DFT results

According to r²SCAN, ramsdellite TiO2 (Pnma) has a mean on-site force constant Φ_ii of Ti of 325 N/m and a mean on-site force constant Φ_ii of O of 219 N/m.
According to r²SCAN, AuBe5-type ZrNi₅ (No. 216) has a mean on-site force constant Φ_ii of Zr of 151 N/m and a mean on-site force constant Φ_ii of Ni of 159 N/m.
According to r²SCAN, CsCu3O2 (P-3m1) has a mean on-site force constant Φ_ii of Cs of 21 N/m, a mean on-site force constant Φ_ii of Cu of 198 N/m and a mean on-site force constant Φ_ii of O of 225 N/m.
At the r²SCAN level, aluminum oxide (Al₂O₃) (No. 12) shows a mean on-site force constant Φ_ii of Al of 394 N/m and a mean on-site force constant Φ_ii of O of 308 N/m.